DFT results

RPBE predicts that Mo diffusion along the Rh(111)/O-terminated α-quartz SiO2(0001) coincidence interface (matched at 13:4 surface cells, rotated by 13.9°, SiO2 strained by -1.5% and -1.5%) (remark: the same calculation in r2SCAN missed its lab check; an idealized interface) has a migration barrier of the pair of substitutional Mo and a vacancy on Rh sites (along [-101]) of 2.77 eV and a migration barrier of the pair of substitutional Mo and a vacancy on Rh sites (along [1-21]) of 2.77 eV.